Ti3Fe4Ga [P4/mmm], neutral Fe vacancy (8-fold site), 32-atom cell / SOGGA11 (remark: doubtful: a label or description may not fit the structure that was computed) / near-Fermi-level density of states (DOS, window half-width ≈ 0.4 eV): 0.550 states/eV per atom
AuCu2Zn [I4/mmm], In_Au defect, sublattice concentration 1/8 / DFT (PBEsol) / near-Fermi-level density of states (DOS, window half-width ≈ 0.4 eV): 0.300 states/eV per atom
Sr2Pt3AuAs4 [P-4m2] / hybrid DFT (HSE06) / near-Fermi-level density of states (DOS, window half-width ≈ 0.4 eV): 0.305 states/eV per atom
Ti3Cr2C2N3 [R-3m], V_Cr (q = 0) defect, 40 atoms per supercell / DFT (r2SCAN) / near-Fermi-level density of states (DOS, window half-width ≈ 0.4 eV): 0.277 states/eV per atom / electron spin polarization in an energy window around E_F: 30.26 % / net μ_spin per cell: 17.54 μ_B / largest local magnetic moment (spin contribution): 2.405 μ_B
Ca2Pt3PdAl4 [P-4m2] / HSE12 / near-Fermi-level density of states (DOS, window half-width ≈ 0.4 eV): 0.363 states/eV per atom
Sc2HfIr9 [P4/mmm], Ir_Sc (q = 0) defect, 24 atoms per supercell / GAM / near-Fermi-level density of states (DOS, window half-width ≈ 0.4 eV): 0.812 states/eV per atom
Co4Pd3 [P3m1] / DFT (r2SCAN) / near-Fermi-level density of states (DOS, window half-width ≈ 0.4 eV): 0.858 states/eV per atom / electron spin polarization in an energy window around E_F: -67.59 % / largest local magnetic moment (spin contribution): 2.186 μ_B
Au7In6Sb2 [P-3m1] / DFT (r2SCAN) / near-Fermi-level density of states (DOS, window half-width ≈ 0.4 eV): 0.363 states/eV per atom
ZrWN [P4/nmm], F_N defect, sublattice concentration 1/8 / hybrid DFT (HSE06) / near-Fermi-level density of states (DOS, window half-width ≈ 0.4 eV): 0.631 states/eV per atom
LaCo3CuC [P6/mmm], B substituting for C, 1 in 6 / DFT (LDA) / near-Fermi-level density of states (DOS, window half-width ≈ 0.4 eV): 1.025 states/eV per atom
Sc4GeTe3 [Cmmm], Sb substituting for Ge, 1 in 4 / DFT (PBEsol) / near-Fermi-level density of states (DOS, window half-width ≈ 0.4 eV): 0.513 states/eV per atom
V4ZnC2S [P-6m2], neutral Zn-on-C antisite, 32-atom cell / r²SCAN+rVV10 / near-Fermi-level density of states (DOS, window half-width ≈ 0.4 eV): 0.594 states/eV per atom
Ti3Mo2Al [P4/mmm], N_i (q = 0) defect, 24 atoms per supercell / DFT (PBEsol) / near-Fermi-level density of states (DOS, window half-width ≈ 0.4 eV): 0.910 states/eV per atom
BaCu3S3 [R-3] / r²SCAN+SOC / near-Fermi-level density of states (DOS, window half-width ≈ 0.4 eV): 0.642 states/eV per atom
Ti10Si7 [P-31m], Al_Si defect (12-fold site), sublattice concentration 1/14 / DFT (PBEsol) / near-Fermi-level density of states (DOS, window half-width ≈ 0.4 eV): 0.765 states/eV per atom
Zr2CoNi3Si4 [P-4m2], neutral Co-on-Zr antisite, 40-atom cell / DFT (PBEsol) / near-Fermi-level density of states (DOS, window half-width ≈ 0.4 eV): 0.524 states/eV per atom / electron spin polarization in an energy window around E_F: -2.76 % / net μ_spin per cell: 3.28 μ_B / largest local magnetic moment (spin contribution): 1.339 μ_B